zinc diffusion along the Σ5 (210)[001] symmetric tilt grain boundary in fcc aluminum; RPBE (remark: the same calculation in r2SCAN missed its lab check); energy of the segregated solute minus that at its most stable site in bulk Al -0.15 eV
diamond cubic Si (space group Fd-3m), Ti at a substitutional site, charge -1, spin 1/2, about D2d symmetry, nucleus: Si with 4 Si at 2.35 to 2.36 Å, 7.71 Å from the atom with the most spin, mean of 4 alike; r²SCAN on HSE06 geometries (remark: sensitive to the k-mesh; the isotropic part lacks core polarization); isotropic hyperfine interaction with the ²⁹Si nucleus 1.09 MHz; ²⁹Si dipolar hyperfine coupling T (A∥ = a_iso + 2T) 0.12 MHz
amorphous In-Ga-Zn oxide (In:Ga:Zn = 1:2:1), H atom (neighbours Zn at 1.86 Å (which has 3 O), In at 2.09 Å (5 O); nearest O at 2.67 and 2.71 Å; H at 0.930 Å) at an O vacancy holding two H (charge +1; as H2; the missing O was bonded to 2 In, 1 Ga and 1 Zn; nearest metals Zn at 2.3 Å, In at 2.3 Å, In at 2.5 Å, Ga at 2.5 Å and In at 3.3 Å); LAK on r²SCAN geometries (remark: a learned potential made the glass; this form is never the stable one in HSE06); integrated s spin density within the atom's PAW sphere 0.057 electrons
w-AlN:In with In at 16.7% of cation sites, (0001) film, εxx = εyy = +1%, single SQS cell (Al40In8N48); r²SCAN+rVV10 (remark: not checked against measurements); static relative permittivity εr normal to c at constant strain 8.60; ε33^S (static) 9.98
amorphous Si2N2O surface terminated with 1.7 NH2, 3.4 OH and 3.4 NH groups per nm², tricarbonyl(trimethylenemethane)ruthenium adsorbed on a full inhibitor layer of (dimethylamino)trimethylsilane (bound by SiMe3(NMe2) + H* → SiC3H9* + C2H7N; 2.5 per nm²), A = 1.18 nm² per cell; optB88-vdW//r²SCAN+rVV10 (remark: not checked against measurements; one patch of a glass that a learned potential made; the slab has a lower form); adsorption energy of the intact molecule, negative when bound -0.60 eV
bare AlN(10-10), Mo atom (in ClMoO2; bonded to 2 O and Cl, and to N of the surface) of the adsorbed product of the step MoO2Cl2 → MoO2Cl* + Cl*, coverage 1.08 per nm²; r²SCAN+rVV10 (remark: the product may have lower forms); shortest Mo–O bond 1.67 Å; length of the longest molybdenum–oxygen bond 1.83 Å; Mo-Cl bond distance 2.28 Å; adsorbate–surface Mo–N bond length 1.83 Å; perpendicular height above the outermost heavy atom of the adsorbate-free substrate 1.9 Å
hydroxylated (-111) face of monoclinic-phase HfO2 bearing 2.3 terminal and 2.3 bridging OH groups per square nanometer, Cl atom (in Cl3Zr; bonded to Zr, and to Hf of the surface; Cl-Zr 2.53 Å, Cl-surface Hf 2.69 Å) of the adsorbed product of the step O-H* + ZrCl4 → O-ZrCl3* + HCl, coverage 0.76 × 10¹⁴ cm⁻²; r²SCAN ΔSCF on r²SCAN+rVV10 geometries (remark: not checked against measurements; the product may have lower forms); ΔBE(Cl 2p3/2) vs. Cl bonded to Zr in ZrCl4(g) -2.13 eV; Cl 2p3/2 CLS in the initial-state approximation, relative to Cl bonded to Zr in isolated ZrCl4 molecules -0.95 eV; core-hole screening part of the Cl 2p3/2 CLS relative to Cl bonded to Zr in an isolated ZrCl4 molecule -1.18 eV
bcc Nb, Ge at a substitutional site; PBEsol (remark: this method missed its lab check); relaxation volume -3.6 Å3
C diffusion along the coincidence interface of Rh(111) with Ti-terminated TiN(111), matched at 16:13 surface cells, rotated by 13.9°, TiN strained by -0.4% and -0.4%; r²SCAN (remark: this method missed its lab check; an idealized interface); relative energy of interstitial C, referenced to the most stable C state there 0.00 eV
splitting of the Si–Si bond of the SiGe model cluster SiH(GeH3)2-SiH3 in water with OH⁻ as the etching species, explicit solvation by 3 further H2O, 1 mol dm⁻³ etchant, by an associative mechanism; PBE0-D3(BJ)/SMD//B3LYP-D4 (remark: this method missed its lab check); ΔG‡ at 25 °C (maximum rise in G from the reactants or any prior minimum) 68.6 kJ mol⁻¹; log10 of the Eyring rate constant per bond (s⁻¹) at 25 °C and 1 M etchant 0.8
2H-MoS2 (P63/mmc) with Nb on 12.5% of the Mo sites (2.3×10²¹ cm⁻³), bulk layered crystal, periodic array of neutral dopants, at the undoped r2SCAN+rVV10 lattice, no spin-orbit coupling; LAK on r²SCAN+rVV10 geometries (remark: not checked against measurements); energy of the conduction valley at K relative to the band edge (undoped host) 0.039 eV
Sn-doped polar orthorhombic Hf0.5Zr0.5O2 (Pca2₁) with Sn on 18.8% of cation sites, cell and ions relaxed to zero stress, single Hf13Zr13Sn6O64 SQS cell, single-domain state, 1 along the long axis, 3 along P measured from the fluorite phase; PBEsol (remark: not checked against measurements); stiffness tensor element c11 243 GPa; stiffness tensor element c22 359 GPa; stiffness tensor element c33 341 GPa; stiffness tensor element c23 107 GPa; stiffness tensor element c13 47 GPa; stiffness tensor element c12 96 GPa